Calculations on F8 La1 Li2 Np1 (space group I-4, No. 82) with r2SCAN+U yield a shortest Li–F bond length of 1.89 angstrom, a shortest Np–F bond length of 2.39 angstrom and a shortest La–F bond length of 2.40 angstrom.
With DFT (r2SCAN), we obtain for KMnIrP2 (space group I-4m2) a shortest Ir–P bond length of 2.33 angstrom, a shortest Mn–P bond length of 2.33 angstrom and a shortest K–P bond length of 3.40 angstrom.
Calculations on Cu9Se8 (space group R3m) with DFT (r2SCAN) yield a shortest Cu–Se bond length of 2.32 angstrom.
Calculations on F6 Ga1 Li1 Na2 (space group P2_1/c, No. 14) with DFT (r2SCAN) yield a shortest Ga–F bond length of 1.89 angstrom, a shortest Li–F bond length of 2.02 angstrom and a shortest Na–F bond length of 2.27 angstrom.
With DFT (r2SCAN), we obtain for Au1 Mo1 Ti3 (space group Cmcm, No. 63) a shortest Ti–Au bond length of 2.72 angstrom and a shortest Ti–Mo bond length of 2.72 angstrom.
Calculations on As1 Ba1 (space group Immm, No. 71) with r2SCAN+rVV10 yield a smallest arsenic–arsenic separation d_min of 2.47 angstrom and a shortest Ba–As bond length of 3.32 angstrom.
Calculations on Ca5 P3 (space group P6_3/mcm, No. 193) with DFT (r2SCAN) yield a shortest Ca–P bond length of 2.84 angstrom.
Calculations on Mg1 Nb1 Ru2 (space group P4/mmm, No. 123) with DFT (r2SCAN) yield a shortest Mg–Ru bond length of 2.70 angstrom and a shortest Nb–Ru bond length of 2.70 angstrom.